Calculated properties

tetragonal Ba₂PdIn₇ (space group #115) was studied in DFT-r2SCAN, where its DOS(EF) equals 0.45 per eV per atom.